Task: estimate the r2SCAN meta-GGA result for the (101) surface of Co2NiB in #62.
Answer: work function 4.70 eV

Task: estimate the r2SCAN meta-GGA result for the (11-20) surface of Co2AlSi2 in #164 (treated as non-magnetic).
Answer: work function 4.95 eV

Task: estimate the r2SCAN meta-GGA result for the (001) surface of TiPdPb in #120.
Answer: work function 4.08 eV

Q: What does r2SCAN meta-GGA give for the (013) surface of Fe2Pd in #71?
A: The work function is 4.64 eV.